r²SCAN+U+rVV10 predicts that a (001)-oriented surface of copper(II) molybdate (C2/m) has a surface formation energy of 0.31 J/m².
HSE06 predicts that a V$_\text{O}^{×}$ center in Zn$_2$In$_2$O$_5$ (R3m) has a change in total cell magnetization due to one vacancy of 0.00 Bohr magnetons.